DFT results

compound; space group; system; method; remark; result
trigonal ordered HfSe₀.₅Te₁.₅; P3m1, No. 156; -; optB88-vdW; -; density of electronic states g(E) within roughly 0.2 eV on either side of the Fermi level 0.168 states/eV per atom
TaVSe5; I4mm; -; LDA; doubtful: it includes the strain energy of another functional's geometry; E_form -0.10 eV atom⁻¹
rhombohedral TiBiFe₂O₆; R3, No. 146; -; SevenNet-0 (machine-learned potential); not the ground state; lowest Γ-point phonon frequency excluding acoustic modes (imaginary reported as negative) 102.6 cm^-1
rhombohedral FePdNi₂; R3m, No. 160; -; WC; -; "density of electronic states g(E) within roughly 0.2 eV on either side of the Fermi level 1.250 states/eV per atom; ⟨v_F⟩ 2.537 10⁵ m/s; DOS spin polarization near E_F -71.55 %; largest on-site spin moment 2.837 μB"
orthorhombic tungsten disulfide (WS₂); Pnma, No. 62; -; r2SCAN; -; density of electronic states g(E) within roughly 0.4 eV on either side of the Fermi level 0.515 states/eV per atom
antiperovskite Cr₃GaN; Pm3̄m, No. 221; -; r2SCAN; without LO-TO splitting; highest optical phonon frequency at Γ 695 cm^-1
tetragonal RuCo₂TiSi₈; P4/mmm, No. 123; using the RuCo₂NiSi₈ cell parameters; PBEsol; -; calculated energy gap 0.00 eV
SnGe; P63/mmc; -; LAK; doubtful: it includes the strain energy of another functional's geometry; E_form 0.46 eV atom⁻¹
trigonal InBNP; P3m1, No. 156; -; rev-vdW-DF2; -; E_form -0.05 eV atom⁻¹
rhombohedral ordered Sc₀.₈In₀.₂N; R3̄m, No. 166; -; PBE; -; "theoretical density 5.117 g cm⁻³; ⟨d_NN⟩ 2.268 Å; a-axis lattice constant 3.231 Å; lattice parameter c 39.28 Å; mean distance between the indium site and the 6 closest atoms 2.328 Å"
Sr2ScTaO6; P4/mmm; -; PBE; -; "theoretical density 6.045 g cm⁻³; ⟨d_NN⟩ 2.150 Å; a-axis lattice constant 4.071 Å; lattice parameter c 8.239 Å; mean distance between the scandium site and the 6 closest atoms 2.078 Å"
monoclinic InSb₃SeTe₅; Cm, No. 8; using the BiSb₃SeTe₅ cell parameters; PBE+D3(BJ); -; "⟨d_NN⟩ 2.860 Å; mean distance between the indium site and the 5 closest atoms 2.956 Å"
cubic Zr₄Co₇Ge₆; Im3̄m, No. 229; -; PBEsol; -; "theoretical density 8.528 g cm⁻³; ⟨d_NN⟩ 2.493 Å; a-axis lattice constant 7.788 Å; mean distance between the zirconium site and the 12 closest atoms 2.779 Å"
GeSi3; Pmm2; -; PBE; -; directional harmonic mean hole mass ⟨1/m_h*⟩⁻¹ 0.189 m_0
hexagonal ordered Cd₀.₅Zn₀.₅S; P6̄m2, No. 187; -; HSE06@PBE; -; calculated lowest direct band-gap energy E_dir 1.304 eV
Sn3SiC2; P3m1; at 3 GPa; AM05; -; cell volume per atom 17.8 Å^3/atom